First-principles data

Q: What does r²SCAN give for MnFe2Ge2 in Pmma?
A: The magnetic moment is 0.00 μ_B/atom.

Task: estimate the r²SCAN result for Ba$_{12}$TiO$_{8}$(O$_{2}$)$_{6}$ in P4/nmm.
Answer: magnetic moment 0.00 μ_B/atom

Q: What does r²SCAN give for CsTa13GaBi4 in P4mm?
A: The magnetic moment is 0.00 μ_B/atom.

Task: estimate the HSE06+D3 result for Ag$_{2}$WS$_{4}$ in I-42m.
Answer: magnetic moment 0.00 μ_B/atom

Q: What does r²SCAN+rVV10 give for ScGeTe$_{3}$ in P2$_{1}$/m?
A: The magnetic moment is 0.00 μ_B/atom.

Q: What does r²SCAN+D4 give for ikunolite (Bi$_{4}$S$_{3}$)?
A: The magnetic moment is 0.00 μ_B/atom.

Task: estimate the r²SCAN result for Cs$_{2}$Ba$_{4}$NiZn$_{4}$Si$_{29}$ in I-4.
Answer: magnetic moment 0.00 μ_B/atom

Q: What does r²SCAN give for Cs$_{2}$Sc$_{3}$O$_{2}$N$_{2}$ in P2$_{1}$/m?
A: The magnetic moment is 0.00 μ_B/atom.

Task: estimate the r²SCAN result for SrScSbS in P4/nmm.
Answer: magnetic moment 0.00 μ_B/atom

Q: What does r²SCAN give for La2MgRe3 in P63/mmc?
A: The magnetic moment is 0.00 μ_B/atom.

Q: What does r²SCAN give for Co$_{4}$IrPt$_{4}$ in C2/m?
A: The magnetic moment is 1.13 μ_B/atom.

Q: What does r²SCAN give for Co$_{3}$NiCu$_{8}$ in P3m1 (remark: the magnetic order is undecided)?
A: The magnetic moment is 0.51 μ_B/atom.